Simulation summary

Formula  System  Theory  Remark  E(+3/+2) − E_V(β-Ga2O3) [eV]  E(+2/+1) − E_V(β-Ga2O3) [eV]  E(+1/0) − E_V(β-Ga2O3) [eV]
W on Ga's site near the interface of amorphous Al2O3 on β-Ga2O3(-201)  7.0 Å into the β-Ga2O3 from interface 1  HISS  one site in one model  2.25  3.41  4.61